Calculated properties

Compound & Symmetry & Theory & Result \\
\hline
IrPd₆Ta₂ & C2/m & DFT-r2SCAN & (V_xx − V_yy)/V_zz at the Ta site 0.04; highest pure quadrupole resonance frequency of tantalum 43.7 MHz; zz component of the Ir electric-field-gradient tensor in its principal axis system -17.0 ×10²¹ V/m²; (V_xx − V_yy)/V_zz at the Ir site 0.37 \\
LaRhPtAl5 & Imm2 & DFT-r2SCAN & (V_xx − V_yy)/V_zz at the Rh site 0.14 \\